a mean-field microkinetic model on optB88-vdW//rev-vdW-DF2 (worse than guessing on published processes) run on thermal ALD of CoSi2 on Co/Si-terminated CoSi2(110) from Co(tmeda)Cl2, then SiH3Cl, doses: 10 Pa for 2 s then 100 Pa for 10 s, with 5 s purges, tmeda: tetramethylethylenediamine (remark: this model missed its lab check; growth from the precursor alone may be false; the model has no sink for the precursor's carbon, so any that stays limits growth; some by-products' volatility is assumed; self-limited growth, with solid C favoured; the amount may depend on the film's assumed reach) finished: net GPC (Co, 200 °C) = 15 atoms/nm², net GPC (Si, 200 °C) = 30 atoms/nm², net GPC (Co, 400 °C) = 24 atoms/nm², net GPC (Si, 400 °C) = 49 atoms/nm²